Computed values

B$_{2}$NAs (#31)
functional: GGA-PBEsol
formation enthalpy: 0.0 eV/atom